Calculated properties

Calculations on neutral sodium on the potassium site (Na(K)) in KNaSmNbO₅ [P4/nmm, No. 129] (36-atom cell) with r2SCAN meta-GGA yield a net spin magnetic moment per cell of 20 μB.

With r2SCAN+D3(BJ), we obtain for HfTeSe₄ [P2/m, No. 10] an electron effective mass of 0.19 m0.